1. W2Te3Se [Pm]: r²SCAN+rVV10 density of states at the Fermi level with spin-orbit coupling 0.17 per eV per atom
2. SnS2 (tin disulfide) [Fd-3m, no. 227]: r²SCAN dE_g/dT due to thermal expansion at 300 K 0.03 meV/K, lattice expansion contribution to the zero-point renormalization of the band gap 6 meV, implicit (lattice dilation) shift of Eg at 300 K from its static-lattice value 10 meV
3. Ba3SiO5 (tribarium silicate) [P-43m, no. 215]: r²SCAN distance between the nearest silicon and oxygen atoms 1.64 angstrom, distance between the nearest barium and oxygen atoms 2.71 angstrom
4. RhF3 [R-3c], holes: HSE06 with spin–orbit coupling S (600 K, doping 1e+18 cm⁻³) 844 μV K⁻¹, S (600 K, doping 1e+19 cm⁻³) 646 μV K⁻¹, S (600 K, doping 1e+20 cm⁻³) 449 μV K⁻¹, S (600 K, doping 1e+21 cm⁻³) 257 μV K⁻¹
5. BaUO2(PO4)F [P21/c, no. 14]: r²SCAN rms displacement of F along the a axis at 298 K 0.112 angstrom, rms displacement of F along the b axis at 298 K 0.094 angstrom, rms thermal displacement of F atoms parallel to c at 298 K 0.132 angstrom
6. MgIn2Te4 (magnesium indium telluride) [I-4, no. 82]: HSE06 with spin–orbit coupling σa/τ (undoped, 900 K) 9.7e-05 ×10¹⁸ per Ω m s, σc/τ (undoped, 900 K) 6.6e-05 ×10¹⁸ per Ω m s
7. Zr4N [Cmce, no. 64]: r²SCAN thermal expansion coefficient along the a axis at 300 K 5.9 ppm/K, linear thermal expansion coefficient αb at 300 K 3.6 ppm/K, c-axis CTE at 300 K 5.5 ppm/K
8. PdAuF5 [C2/c, no. 15]: r²SCAN (remark: has imaginary modes; without LO-TO splitting) ω_max(Γ) 511 cm^-1